DFT results

With sX-LDA, we obtain for InSbS2 (C2/m) a calculated electronic band gap of 0.6 eV.
Calculations on NaHTe (P4/nmm) with HSE06+D3 yield a calculated electronic band gap of 2.9 eV.
With AM05, we obtain for Ag5Pd3 (P2/m) (on the lattice of Ag5Cu3) a calculated electronic band gap of 0.0 eV.
Calculations on the magnesium vanadium oxide MgVO3 (Cmcm, No. 63) (-3% biaxial strain parallel to (010)) with HSE06 yield a calculated electronic band gap of 3.9 eV.
With HSE06, we obtain for CdAl4Sb4Se (R3m) a calculated electronic band gap of 1.6 eV.
With PBEsol, we obtain for the palladium platinum silicide Pd3Pt3Si8 (P2/m, No. 10) (same cell size and shape as Pd3Pt3Ge8) a calculated electronic band gap of 0.0 eV.
Calculations on the calcium rhenium fluoride CaReF6 (R-3m, No. 166) with HSE06 yield a calculated electronic band gap of 4.1 eV.
With PBEsol, we obtain for intermetallic Co4RuNiAl2 (Cmmm, No. 65) a calculated electronic band gap of 0.0 eV.
Calculations on RbKSrCr2O8 (R3m) (+4.5% biaxial strain in the (0001) plane) with optB88-vdW yield a calculated electronic band gap of 2.9 eV.
Calculations on the magnesium mercury beryllium telluride MgHgBe2Te4 (R3m, No. 160) with r2SCAN yield a calculated electronic band gap of 1.3 eV.
Calculations on intermetallic CoPt2Pd5 (I4/mmm, No. 139) (alternating spin-up and spin-down (101) planes) with PBEsol yield a calculated electronic band gap of 0.0 eV.
With PBEsol, we obtain for intermetallic Ru2Cu7Al3 (I-4m2, No. 119) a calculated electronic band gap of 0.0 eV.
With HSEsol, we obtain for intermetallic Sr2Cu2Al (R-3m, No. 166) (+2.4% biaxial strain parallel to (0001)) a calculated electronic band gap of 0.0 eV.
Calculations on ZnAl2O4 spinel (Fd-3m) (+1% uniaxial strain along [110]) with HSE06 yield a calculated electronic band gap of 5.9 eV.
Calculations on the aluminum silicide Al6Si5 (R-3c, No. 167) (pressure: 10 GPa) with SCAN yield a calculated electronic band gap of 0.6 eV.
With optB88-vdW, we obtain for the uranium molybdenum carbide UMo4C4 (I4/m, No. 87) a calculated electronic band gap of 0.0 eV.
Calculations on Ge2NbRu4Si2Zr2 (Immm, No. 71) with HSE06 yield a calculated electronic band gap of 0.0 eV.
Calculations on intermetallic Ag8CuSn3 (P3m1, No. 156) with PBEsol yield a calculated electronic band gap of 0.0 eV.
Calculations on the magnesium silver indium telluride MgAgInTe3 (Cm, No. 8) with GW (G0W0@r2SCAN) yield a calculated electronic band gap of 1.4 eV.
With rSCAN, we obtain for the tungsten nickel silicide WNi2Si2 (I4/mmm, No. 139) a calculated electronic band gap of 0.0 eV.
Calculations on Hf3TiRh4Si4 (Pm) with v2-sregTM yield a calculated electronic band gap of 0.0 eV.
Calculations on ZrTeSe4 (C2/m) (+3% biaxial strain in the (100) plane, other dimensions held) with r2SCAN+D3(BJ) yield a calculated electronic band gap of 0.7 eV.
Calculations on the titanium niobium boride TiNb3B4 (Pmm2, No. 25) with HSE06 yield a calculated electronic band gap of 0.0 eV.
With HSE06, we obtain for the iron germanide Fe13Ge3 (Pm-3m, No. 221) ((001) in-plane biaxial strain of +1.5%, no out-of-plane cell relaxation) a calculated electronic band gap of 0.0 eV.
Calculations on intermetallic Ca2Ni3Ga (R-3m, No. 166) with HSE06 yield a calculated electronic band gap of 0.0 eV.
Calculations on ordered Bi2Se0.5S0.5 (P-3m1, No. 164) with rVV10 yield a calculated electronic band gap of 0.0 eV.
Calculations on the sodium selenide Na2Se5 (C2/m, No. 12) (shear strain of +0.75% between the [001] and [010] directions) with evGW0@r2SCAN yield a calculated electronic band gap of 1.4 eV.
With LDA, we obtain for TaMnAl2 (P4/mmm) a calculated electronic band gap of 0.0 eV.
Calculations on CSi5 (R32, No. 155) ((0001) in-plane biaxial strain of +1%, no out-of-plane cell relaxation) with HSE06 yield a calculated electronic band gap of 0.8 eV.
With PBEsol+DMFT, we obtain for the silver copper chloride AgCuCl6 (R-3, No. 148) (pressure: 3 GPa) a calculated electronic band gap of 0.4 eV.
Calculations on the yttrium scandium aluminum oxide Y5ScAl2O2 (Amm2, No. 38) with LDA yield a calculated electronic band gap of 0.0 eV.
With r2SCAN, we obtain for Mg2ZnTe3 (Immm) a calculated electronic band gap of 0.0 eV.